{"compound": "Li2SiTeSe2", "space_group": "Cmc2_1", "method": "HSE06+D3", "calculated direct gap Eg^dir [eV]": 3.01, "bandgap calculated with spin–orbit coupling (SOC) [eV]": 2.68, "mass per unit volume [g/cm³]": 3.89, "energy relative to competing phases [meV/atom]": 22}
{"compound": "NaLaTi2Bi2O2", "space_group": "P4/nmm", "method": "r2SCAN+rVV10", "largest atom-resolved magnetic moment [μB]": 0.56, "net magnetization [T]": 0.00, "abs(P(EF)) [%]": 0.00, "energy advantage of parallel spin alignment over the best alternative arrangement [meV per magnetic atom]": -34}
{"compound": "YbCoGe2(131) surface", "space_group": "Cmcm", "system": "without spin polarization", "method": "r²SCAN", "work function Φ [eV]": 4.18}
{"compound": "wurtzite-derived Zn2SbN3", "space_group": "Cmc2_1", "method": "r2SCAN+rVV10", "mass per unit volume [g/cm³]": 6.37, "energy relative to competing phases [meV/atom]": 30, "atomization energy per atom [eV per atom]": 3.45}
{"compound": "Ba4Sr3LaIr4Ta4O24(100) surface", "space_group": "P-43m", "method": "r²SCAN", "surface energy γ [J/m2]": 1.11}
{"compound": "TiGeF6", "space_group": "P1", "method": "r²SCAN", "mass per unit volume [g/cm³]": 3.15, "energy relative to competing phases [meV/atom]": -8, "atomization energy per atom [eV per atom]": 4.82}
{"compound": "Li3LaPt2In2", "space_group": "R-3m", "method": "HSE", "calculated energy gap [eV]": 0.00}
{"compound": "Ti2ZnBi3", "space_group": "P-4m2", "method": "r²SCAN", "largest atom-resolved magnetic moment [μB]": 0.55, "net magnetization [T]": 0.00, "abs(P(EF)) [%]": 0.00, "energy advantage of parallel spin alignment over the best alternative arrangement [meV per magnetic atom]": -9}
{"compound": "MgTa2O6", "space_group": "P42/mnm", "method": "HSE06 (on a learned potential's structures, which DFT didn't relax again where its forces were small, with any size correction from that potential's own relaxations, and in HSE06's lattice)", "Em (Cu_i, lowest-barrier path, HSE06) [eV]": 0.48}
{"compound": "La5Sn3Se(10-12) surface", "space_group": "P6_3/mcm", "method": "r2SCAN+rVV10", "work function Φ [eV]": 2.67}
{"compound": "FeAlN2", "space_group": "Pna2_1", "method": "r²SCAN", "cell volume per atom [Å³/atom]": 10.9}
{"compound": "SrNi2Al3(100) surface", "space_group": "Cmcm", "system": "without spin polarization", "method": "r²SCAN", "surface energy γ [J/m2]": 1.28}